First-principles data

Formula; Space group; Functional; Remark; Heat of formation [eV atom⁻¹]; experiment
AlHfS; P4/nmm; r2SCAN-L; doubtful: it includes the strain energy of another functional's geometry; -1.01; -
WHfGe2Si2; P4mm; revTPSS; -; -0.39; -
Sn4SSe2Te; Pmm2; r2SCAN; -; -0.35; -
ZrTeS4; P2/m; rVV10; -; -0.86; -
Nb3Ru; Pm-3n; LDA; -; -0.20; -
Zr2Nb; P6/mmm; SevenNet-0 (machine-learned potential); -; 0.21; -
Mg2SiO4; Imma; PBEsol; -; -2.76; Mg2SiO4 (Pnma): formation enthalpy -2174 kJ/mol (298 K)
AgSeO3; P2_1/m; PBEsol; -; -0.44; -
SrPt2As2; I4/mmm; PBEsol; -; -0.74; -
PtPdCa2H8; C2/m; AM05; -; -0.39; -
Mg2CdZn2S5; I-4m2; PBEsol+D3(BJ); doubtful: it includes the strain energy of another functional's geometry; -1.06; -
HgPdTl2F6; C2/m; PBEsol; -; -1.48; -
TiTlLiF6; P312; r2SCAN; -; -3.24; -
MgSnF6; Fm-3m; PBEsol; -; -2.91; -
Rb2LiIrI5Br; Cm; vdW-DF2; -; -1.23; -
Mg4SrK; F-43m; MS0; -; 0.06; -